Compound & Space group & System & Theory & Remark & Equilibrium E$_{a}$ for diffusion via vacancies, from the ground-state site [eV] \\
\hline
tungsten & Pm$\bar{3}$n & solute Sc atoms & PBEsol on r2SCAN geometries & the same calculation in r2SCAN missed its lab check on differences between solutes & 6.55 \\
hafnium & P6$_{3}$/mmc & solute Rh atoms & optB86b-vdW on r2SCAN geometries & the same calculation in r2SCAN missed its lab check on differences between solutes & 2.94 \\
gold & Fm$\bar{3}$m & solute Ir atoms & optB86b-vdW on r2SCAN geometries & the same calculation in r2SCAN missed its lab check on differences between solutes & 2.14 \\